rev-vdW-DF2//r2SCAN+rVV10 run on Si(100)-(2×1) passivated with one H per dimer atom (two per dimer), etch step (*Si)SiCl3 + HCl(g) → *SiH + SiCl4(g) (HCl breaking the last Si-Si back bond; once the site has reacted with 2 HCl), 1.18 nm² cell (remark: not checked against measurements; includes a rearrangement after desorption; other bonds change too) finished: desorption energy of the gaseous reaction product = -1.18 eV
rev-vdW-DF2//r2SCAN+rVV10 run on hydroxylated (0001) surface of α-Al2O3 with a bridging OH density of 15.3 nm⁻², reaction O-H* + (O)2MoCl3* → (O)3MoCl2* + HCl (later ligand exchange; following O-H* + MoCl5 → O-MoCl4* + HCl and then O-H* + O-MoCl4* → (O)2MoCl3* + HCl; the grafted Mo is bonded to two O and one OH of the surface), 1.37 nm² cell (remark: not checked against measurements) finished: energy cost of desorbing the gaseous product from the surface = 0.44 eV
rev-vdW-DF2//r2SCAN+rVV10 run on clean m-HfO2(001), etch step *OH + *OH → *O + H2O(g) (H2O forming from OH and a neighbouring OH; once the site has reacted with 2 HBr), 1.06 nm² cell (remark: not checked against measurements; the product is barely a minimum; the surface is metastable, as it has a lower form) finished: desorption energy of the gaseous reaction product = 0.39 eV
r2SCAN+rVV10 run on a-SiO2 with 4.1 OH/nm², etch step (*O)2SiF2 + HF(g) + HF(g) → (*O)SiF3 + *OH + HF(g) (HF breaking the Si-O back bond, with a second HF as the proton's relay), at a site where one Si atom starts bonded to F at 1.58, F at 1.58, O at 1.59, O at 1.61 Å, 1.45 nm² cell (remark: not checked against measurements; a better way to the gas may need less; one patch of a glass that a learned potential made; one site of one small amorphous model; the reference surface relaxed to a lower form; the surface is metastable, as it has a lower form) finished: desorption energy of the gaseous reaction product = 0.74 eV